Compound & System & Functional & Remark & Result \\
\hline
rutile TiO$_2$ supercell (8 formula units) containing 1 interstitial H plus 1 La substituting for Ti & lowest in energy of the arrangements tried, cell shape and volume relaxed, space group P1 & DD-PBE0 on r²SCAN+rVV10 geometries & not checked against measurements; the rutile cell is partly reconstructed & calculated band gap 4.20 eV \\
monoclinic P21/c phase of ZrO$_2$ with 12.5% substitutional V on the cation sublattice, compensated by vacancies on 3.12% of the same sublattice & cell and ions relaxed to zero stress, single Zr$_{27}$V$_4$O$_{64}$ SQS cell & HSE06 hybrid DFT & not checked against measurements & calculated band gap (counting any defect levels) 3.85 eV \\
wurtzite Ga$_{0.75}$Sc$_{0.25}$N alloyed with Lu at 12.5% of the cation sites & cell and ions relaxed to zero stress, single Ga$_{30}$Sc$_{12}$Lu$_6$N$_{48}$ SQS cell & HSE06 on r²SCAN+rVV10 geometries & this method missed its lab check & calculated band gap (counting any defect levels) 3.51 eV \\
wurtzite AlN with B on 16.7% of the cation sites and Lu on 16.7% of the cation sites & stress-free, one quasi-random Al32B8Lu8N48 cell & HSE06 hybrid DFT & this method missed its lab check & calculated band gap (counting any defect levels) 3.98 eV \\